First-principles data

| Formula | Space group | Case | Functional | Remark | Result |
|---|---|---|---|---|---|
| fluorinated (111) surface of cubic bixbyite Y2O3 with 3.1 bridging F atoms per nm² | - | C atom (in C5H7O2; bonded to H and 2 C) of reacted acetylacetone (enol) (split into C5H7O2 (on Y) and H (on O)), adsorbed at an areal density of 0.52/nm² | r2SCAN ΔSCF on r2SCAN+rVV10 geometries | its lab check passed, but had no case like this; other products may be lower | core-level C 1s binding energy (from the vacuum level of the adsorbate-free surface, calibrated to one measured line) 289.11 eV |
| wurtzite gallium(III) nitride | P6_3mc, no. 186 | scandium substituting for gallium adjacent to interstitial fluorine, charge 0, spin 1/2, about Cs symmetry, nucleus: Ga with 4 N at 1.94 to 1.95 Å, 4.15 Å from the atom with the most spin, mean of 2 alike | PBEsol on HSE06 geometries | this charge is never the stable one; the isotropic part lacks core polarization | isotropic ⁶⁹Ga hyperfine coupling a -2.25 MHz; axial ⁶⁹Ga hyperfine coupling b (A∥ = a + 2b) 2.26 MHz |
| a vacancy of O at the 180° domain wall on (010) in polar orthorhombic (Pca21) HfO2 | - | with the tetragonal pattern kept and the polar layers in register, at +1% biaxial strain across the polar axis, charge +2, defect at (0.25, 0.75, 0.25) of the non-polar parent's cell, 3-fold O site, one defect per 53 Å² of wall, wall moving with oxygen staying in its cation tetrahedron | r2SCAN+rVV10 | not checked against measurements; the wall slides freely from some places; uncorrected for its images' field, which can attract the wall | highest overall climb for the wall to pass the defect (easier direction) 0.886 eV; highest overall climb for the wall to pass the defect (harder direction) 0.906 eV |
| 4H-SiC | P63mc | Si on C's site next to interstitial F, in its lowest form at each charge | DD-r2SCAN | not checked against measurements | relaxation volume (charge +3, Fermi level at the valence band top) 17.2 Å³; relaxation volume (charge +3, Fermi level at the conduction band bottom) 18.6 Å³; slope of the formation energy with tensile biaxial strain in the (001) plane (charge +3, Fermi level at the valence band top) -756 meV/%; slope of the formation energy with tensile strain under uniaxial stress along [100] (charge +3, Fermi level at the valence band top, minimum over orientations) -319 meV/%; slope of the formation energy with tensile strain under uniaxial stress along [100] (charge +3, Fermi level at the valence band top, maximum over orientations) -267 meV/% |
| polar orthorhombic (Pca21) HfO2 with Ti on 6.25% of the cation sites | - | (001) film at +2% biaxial strain, one quasi-random Hf30Ti2O64 cell, uniform polarization reversal with the polar and spacer layers swapping roles | LDA | not checked against measurements | energy of the reversed state relative to the start, with the dopants left in place 0.0 meV per formula unit; spontaneous polarization (half the charge switched along c) 49.2 μC/cm² |
| Sn-O bond breaking in Sn(OH)3-OSn(OH)2CH3 by aqueous OH⁻, as a cluster model of a tin-oxo resist | - | 3 additional explicit water molecules, 1 M etchant, hydrolysis | ωB97M-V/C-PCM//B3LYP-D4 | this method missed its lab check; the metal has fewer neighbors than in many solids, so may react far more easily than its film; the metal may hold too few waters; ωB97M-V's barriers on metals are below measured ones; forms with a further bridge, which can be much lower, were left out | Gibbs energy barrier at 25 °C (largest rise from the reactants or any minimum reached first) 39.2 kJ/mol; log10 of the Eyring rate per bond in s⁻¹ (25 °C, 1 mol/L of etchant) 5.9 |
| amorphous SiO2 with 1.4 free OH per nm² | - | etch step (*O)SiF3 + HF(g) + HF(g) → *OH + HF(g) + SiF4(g) (HF breaking the last Si-O back bond, with a second HF as the proton's relay; once the site has reacted with 2 HF), at the Si that starts bonded to F at 1.56, F at 1.57, F at 1.58 and O at 1.59 Å, whose 1.59 Å bond breaks, 1.45 nm² cell | HSE06-D3(BJ)//r2SCAN+rVV10 | one patch of a glass that a learned potential made; one site of one small amorphous model; the surface is metastable, as it has a lower form | calculated gap of the thin slab with its surface states (before the step) 7.06 eV; highest occupied level of the slab (before the step, relative to vacuum) -9.25 eV; lowest unoccupied level of the slab (before the step, relative to vacuum) -2.19 eV; calculated gap of the thin slab with its surface states (at the transition state) 7.08 eV; calculated gap of the thin slab with its surface states (after the step, with any gaseous product gone) 7.01 eV; highest occupied level of the slab (after the step, with any gaseous product gone, relative to vacuum) -8.75 eV |
| hydroxylated wurtzite ZnO(0001), with 5.6 bridging OH per nm² | - | Cl atom (bonded to Si; accepting an H bond from O) of intact adsorbed SiH2Cl2, coverage 0.92 per nm² | r2SCAN on r2SCAN+rVV10 geometries | the slab has an unscreened polarization field; at best metastable, as a reacted form is lower; a bond of the surface opens | Bader charge of Cl (ground state) -0.76 e; Bader charge of Cl (with the core hole, counting its charge) 0.01 e; adsorbate's gain of Bader electrons with the core hole (which overstates the charge transfer) 0.17 |
| adsorbate-free β-Si3N4(0001) | - | O atom (bonded to H and O, and to Si of the surface) of intact adsorbed H2O2, adsorbed at an areal density of 0.67/nm² | r2SCAN on r2SCAN+rVV10 geometries | the surface is metastable, as it has a lower form; at best metastable, as a reacted form is lower; less sure, as electrons probably drifted into a level that the hole pulls down | Bader charge of O (with the core hole, counting its charge) -0.63 e; adsorbate's gain of Bader electrons with the core hole (which overstates the charge transfer) 0.46 |
| diamond cubic silicon | Fd-3m, no. 227 | zinc on a lattice site adjacent to zinc on a lattice site, ground-state configuration in each charge state | HSE06 | - | lowest principal value of the elastic dipole (positive if it expands the crystal) (charge -1, Fermi level at the valence band top) -3.5 eV; middle principal value of the elastic dipole (positive if it expands the crystal) (charge -1, Fermi level at the valence band top) 4.8 eV; highest principal value of the elastic dipole (positive if it expands the crystal) (charge -1, Fermi level at the valence band top) 11.6 eV |
| theta-aluminium oxide | - | hafnium substituting for aluminum adjacent to interstitial hydrogen, charge -1, spin 1/2, on the Al site with 6 O at a mean 1.93 Å, about Cs symmetry, nucleus: Hf with 1 H at 1.96 Å and 6 O at 2.03 to 2.30 Å, part of the defect and with the most spin | HSE06 | hardly checked against measurements for such a metal; the orbital term is left out, and may be large; the isotropic part lacks core polarization | principal ¹⁷⁷Hf hyperfine value (smallest in size) 69.2 MHz; principal ¹⁷⁷Hf hyperfine value (middle in size) 95.6 MHz; principal ¹⁷⁷Hf hyperfine value (largest in size) 118 MHz |
| amorphous InGaO_x (In/Ga = 1/1) | - | Ga atom (bonded to 4 O; 3.25 Å from the defect) at interstitial H (charge -1; as H on metal; nearest metals Ga at 1.6 Å, In at 2.0 Å, Ga at 2.7 Å, In at 2.7 Å and Ga at 3.3 Å) | r2SCAN | such values missed their lab check; a learned potential made the glass; usually not the lowest form at this charge | quadrupole coupling C_Q of ⁷¹Ga 18.9 MHz; field-gradient asymmetry η 0.28 |
| Ge(100)-(2×1), with one H on each dimer atom | - | etch step (*Ge)2(*GeH)Ge• + CF3I(g) → (*Ge)2(*GeH)GeI + CF3(g) (the dangling bond taking I from CF3I), 1.28 nm² cell | HSE06-D3(BJ)//r2SCAN+rVV10 | this method missed its lab check on barriers; no saddle was found; semilocal DFT tends to lower or remove radicals' barriers; the barrier from the intact adsorbed state is unknown | overall barrier (largest rise from any state to a later one, desorption included) 0.11 eV |
| the reaction Ru(dmbd)(CO)3* → Ru(dmbd)(CO)2* + CO* on Al-terminated RuAl(100) precovered with 1.2 dmbd per nm² | - | 1.61 nm² cell, dmbd: 2,3-dimethylbutadiene | harmonic transition-state theory on r2SCAN+rVV10//rev-vdW-DF2 | the same calculation in rev-vdW-DF2 missed its lab check on clean surfaces' barriers; the barrier may be far too high, as the path may not begin at the reactant's lowest pose; the saddle has no imaginary mode on a rigid slab; may be too fast, as any rise to the separated fragments isn't counted | log10 of the forward rate constant in s⁻¹ (200 °C) 1.2; log10 of the forward rate constant in s⁻¹ (300 °C) 2.9; log10 of the forward rate constant in s⁻¹ (400 °C) 4.1 |
| MoCp(CO)2(NO) adsorbed on Mo(110) precovered with 4.6 NH per nm² | - | in-plane cell area 1.75 nm² | RPBE//rev-vdW-DF2 | the same calculation in rev-vdW-DF2 missed its lab check on clean surfaces; an adsorbed state may be short-lived | adsorption energy (negative if bound) -2.57 eV |
| HfO2:Y (Pca2₁, 6.25% cation-site substitution, 1.56% of O sites vacant for charge balance) | - | biaxially strained (-2%) (111) film, single Hf30Y2O63 SQS, coherent polarization reversal, O-crossing path through Pbcm (cation planes traversed) | r2SCAN+rVV10 | - | mean travel of the anions relative to the cations 0.677 Å; effective charge of an anion over its travel -2.03 e |